DFT results

InBiTa2O8 [P-1, no. 2]; DFT-PBEsol; mean atomic volume: 12.7 A^3/atom